Computed values

## BaSrInTaO6 [I4/mmm]
revTPSS results
remark: doubtful: it includes the strain energy of another functional's geometry
ΔH_mix relative to Ba₂InTaO₆ (P4/mmm) and Sr₂InTaO₆ (P4/mmm): 2.940 meV atom⁻¹